DFT results

gas-phase ion-pair formation e⁻ + AlCl(OEt) → Al(OEt)⁺ + Cl⁻ + e⁻ by PBE0-D3(BJ)//ωB97X-D3(BJ) (remark: not checked against measurements) → thermochemical threshold E_th(0 K) 8.12 eV
ordered Hf0.5Zr0.5O2 (Pc), defect pair of a F atom occupying an O lattice site and an O-site vacancy (F_O–V_O), polar orthorhombic phase, Hf and Zr in alternate (001) planes, charge -3, on the O site with 2 Hf at 2.04 to 2.13 Å and 1 Zr at 2.17 Å and the O site with 2 Zr at 2.04 to 2.16 Å and 1 Hf at 2.13 Å, atom: O with 2 Hf at 2.06 to 2.17 Å and 2 Zr at 2.16 to 2.77 Å, 5.4 Å from the defect by HSE06 ΔSCF on r2SCAN geometries (remark: such values missed their lab check) → O 1s binding energy shift with respect to the corresponding site in the pristine bulk -0.90 eV, O 1s binding energy minus its site-averaged value in the defect-free lattice -0.67 eV